Calculated properties

a-HfO$_{2}$ with an OH site density of 6.7 sites/nm², HfCl4 adsorbed on a full inhibitor layer of aniline (bound by aniline + OH* → C6H6N* + H2O; 4.2 per nm²), less one molecule per cell,, 1.19 nm² cell, gas at 10 Pa by transition-state theory on optB88-vdW//r2SCAN+rVV10 (remark: not checked against measurements; it binds more strongly between the inhibitors; one patch of a glass that a learned potential made; rates may be too high at low temperature; with estimated vibrations) -> log10 of the equilibrium fractional coverage by the intact molecule, ignoring reactions (250 °C) -6.2
pristine TiN(100), reaction MoCl5 → MoCl5* (between the inhibitors) at a full inhibitor layer of benzenethiol (bound by PhSH → C6H5S* + ½ H2; 2.8 per nm²), 1.78 nm² cell by r2SCAN+rVV10 (remark: not checked against measurements; a lower path may exist; the inhibitors move aside, over an unknown barrier; the top may be a constrained point on the way into the layer) -> transition-state energy (relative to the separated reactants) -0.83 eV, activation barrier (from the adsorbed state) 2.31 eV
clean copper (111) surface, reaction AlHMe2 → AlMe2* + H* (AlHMe2 = hydridodimethylaluminium) at a full inhibitor layer of butanethiol (bound by BuSH → C4H9S* + ½ H2; 6.1 per nm²), less one molecule per cell,, 1.48 nm² cell, gas at 10 Pa by transition-state theory on optB88-vdW//r2SCAN+rVV10 (remark: not checked against measurements; assumes that the H is carried off; with estimated vibrations) -> log10 of the net rate per site in s⁻¹, ignoring competing reactions (150 °C) 4.5, log10 of the net rate per site in s⁻¹, ignoring competing reactions (250 °C) 4.5, log10 of the net rate per site in s⁻¹, ignoring competing reactions (350 °C) 4.4
Ru(0001), with a quarter layer of O in hcp hollows (2×2), reaction Hf(NMe2)4 → C8H23HfN4* + H* (by C-H scission, on the surface's metal atoms; Hf(NMe2)4 = tetrakis(dimethylamido)hafnium) at a full inhibitor layer of aniline (bound by aniline → C6H6N* + ½ H2; 4.0 per nm²), 1.76 nm² cell by r2SCAN+rVV10 (remark: not checked against measurements; a product has no bond to the surface, and might desorb) -> reaction energy (from the separated reactants to the adsorbed products) 0.18 eV
clean tungsten (110) surface, reaction MoO2(acac)2 → C10H13MoO6* + H* (by C-H scission; MoO2(acac)2 = bis(acetylacetonato)dioxomolybdenum) at a full inhibitor layer of acetylacetone (enol) (bound by Hacac → C5H7O2* + ½ H2; 2.7 per nm²), 1.48 nm² cell by r2SCAN+rVV10 -> Bader charge of the reacting W atom at the transition state 0.28 e, Bader charge of the reacting C atom at the transition state -0.22 e, Bader charge of the reacting H atom at the transition state -0.21 e
a-SiO$_{2}$ with an OH site density of 4.1 sites/nm², reaction Mo(MeCp)(CO)2(NO) → Mo(MeCp)(CO)(NO)* + CO (Mo(MeCp)(CO)2(NO) = dicarbonyl(methylcyclopentadienyl)(nitrosyl)molybdenum) at a full inhibitor layer of bis(dimethylamino)dimethylsilane (bound by SiMe2(NMe2)2 + H* → SiC4H12N* + C2H7N; 2.1 per nm²), less one molecule per cell,, 1.45 nm² cell, gas at 10 Pa by transition-state theory on r2SCAN+rVV10 (remark: not checked against measurements; one patch of a glass that a learned potential made; the reference layer relaxed to a lower form; the slab has a lower form; with estimated vibrations) -> log10 of the net rate per site in s⁻¹, ignoring competing reactions (150 °C) -18.1, log10 of the net rate per site in s⁻¹, ignoring competing reactions (250 °C) -15.0, log10 of the net rate per site in s⁻¹, ignoring competing reactions (350 °C) -12.9